Calculated properties

Crystal & Case & Method & Ir–N(ammine) Wiberg bond order & Lowest Ir–OH2 Wiberg bond index & Maximum iridium–water bond order (Wiberg) \\
\hline
triply charged cation [Ir(NH3)2(H2O)4]³⁺ in water & octahedral, singlet & ωB97M-V/SMD//B3LYP-D4 with no outer waters & 0.54 & 0.31 & 0.38 \\